Simulation summary

Within B3PW91, gray As (R-3m) (+2.4% (0001) biaxial strain) is found to have a calculated E_gap of 0.00 eV. Experiment gives unstrained As (amorphous) a band gap of 1.18 eV (300 K).